First-principles data

r2SCAN meta-GGA gives magnesium-doped BeO, hexagonal BN-like polymorph with planarity enforced, 16.7% cation-site doping (zero stress, one Be₄₀Mg₈O₄₈ special quasirandom structure (SQS)) (remark: not checked against measurements) a relative energy with respect to the wurtzite phase of 238.9 meV per formula unit.